Calculated properties

Q: What does mBEEF give for tetragonal FeZn2 (I4/mmm, No. 139)?
A: The magnetization M is 0.9 μ_B/atom.